DFT results

Ge–Ge oxidation by H2SO5(aq) in the Ge(GeH3)3-GeH3 cluster model of Ge, one-step oxidation by 1 molar preassociated etchant with 3 added explicit waters / ωB97M-V/C-PCM//B3LYP-D4 (remark: this method missed its lab check; probably too high, as this functional overestimates saddles with a long O-O bond) / activation Gibbs energy ΔG‡ with respect to separated reactants, 2 Ge–O bonds forming as Ge–Ge and O–O bonds break, with 2 H transfers, 25 °C 157.8 kJ/mol
the aqueous cleavage of the Ge-Si bond of GeH(SiH3)(OH)-SiH3 (a cluster model of SiGe) by acid hydrolysis with H3O⁺, 3 further explicit waters, etchant at 1 mol/L, direct path with no adduct / ωB97M-V/SMD//B3LYP-D4 (remark: this method missed its lab check; a structure keeps a stray imaginary mode; probably too high, as the hydronium must stay beside the bond) / Gibbs free energy of the transition state (Ge–O formation, Ge–Si cleavage and H transfer) relative to the separated reactants at 25 °C 184.6 kJ/mol